formula & theory & shortest bond from adsorbate W to surface W [Å] \\
\hline
atomic W adsorbed on W(110) & rev-vdW-DF2 & 2.46 \\